Computed values

crystal	space group	system	method	remark	specific surface energy [J/m^2]
Cr1 O4 Pb1(301) surface	I4$_1$/amd	non-spin-polarized	r2SCAN+rVV10	-	0.42
Bi3 Fe1(302) surface	Pnma	-	r2SCAN+rVV10	-	0.34
Nb3 Zn1(100) surface	Pm$\bar{3}$n	-	r²SCAN	-	2.22
Mn3Ir	I4/mmm	(001) surface	r²SCAN	-	2.07
beta-Ca2SiO4	P21/c	(010) surface	r²SCAN	-	1.00
Cd1 Na4 O3(100) surface	P$\bar{1}$	-	r2SCAN+rVV10	-	0.65
Ge1 O4 Tc1(100) surface	P2$_1$/c	-	r²SCAN	-	1.73
B1 C2 K1 O6(001) surface	C2	-	r²SCAN	may be polar	1.58
Cs2 F3 Mo3 Na1 O9(20$\bar{2}$5) surface	R3	-	r2SCAN+rVV10	may be polar	0.56
N1 V1(20$\bar{2}$1) surface	P$\bar{6}$2m	-	r²SCAN	-	2.75
NiAl2SiO6	R3	(01-15) surface	r²SCAN	may be polar	1.78
Bi1 Co1 Pb8 Pd9 Zr9(10$\bar{1}$1) surface	P31m	-	r²SCAN	-	1.48
Ba1 O6 Sr5(10$\bar{1}$) surface	C2/m	-	r²SCAN	-	0.56
ScPd2Pb	Fm-3m	(110) surface	r²SCAN	-	1.03
Y2Fe3RhGe4	P-4m2	(103) surface, no spin	GGA-PBEsol	-	1.64
In1 Li1 Mn2(331) surface	F$\bar{4}$3m	-	r²SCAN	-	1.22